[DD-PBE0 on HSE06 geometries] HfO2 [Pca21], Sr on Hf's site next to Sr on Hf's site, charge 0, spin 1, about C1 symmetry, nucleus: O with 1 O at 2.07 Å and 4 Hf at 2.16 to 2.27 Å, 2.07 Å from the atom with the most spin (remark: the electron may be partly the host's own): ¹⁷O A_iso = -37.8 MHz, anisotropic ¹⁷O hyperfine coupling constant b (A∥ = a + 2b) = -28.1 MHz, oxygen-17 quadrupole coupling constant (QCC) = -5.48 MHz, Voronoi spin population of the atom = 0.342 electrons